## amorphous oxide with a metal composition of In:Ga:Zn = 4:1:1, In atom (bonded to 6 O at 2.05 to 2.46 Å), undefected host, quenched structure no. 6
LAK on r²SCAN geometries results
remark: such values missed their lab check, which had only other elements; a learned potential made the glass
C_Q(¹¹⁵In): 215 MHz